First-principles data

Crystal; Space group; System; Functional; Remark; Top optical phonon [cm-1]
ordered Mo0.25W0.75; Immm; +1% biaxial strain parallel to (010); GGA-PBEsol; without LO-TO splitting; 246
lead diselenide (PbSe2); I4/mcm; under 1 GPa pressure; MACE-MPA-0 (machine-learned potential); without LO-TO splitting; 208
SrTi2N3; Immm; -; HSE06; without LO-TO splitting; 624
AlGa3P4; P3m1; +5.4% shear strain between [0001] and [1-100]; r²SCAN; without LO-TO splitting; 450
WAl2; Cmcm; -; HSE12s; without LO-TO splitting; 437
Ag6Zn; C2/m; -; MACE-MPA-0 (machine-learned potential); without LO-TO splitting; 142
ThCr2Si2-type LaNi2As2; -; -; LDA; without LO-TO splitting; 258
Ge13C; I-4m2; -2% biaxial strain in the (001) plane; r²SCAN; without LO-TO splitting; 498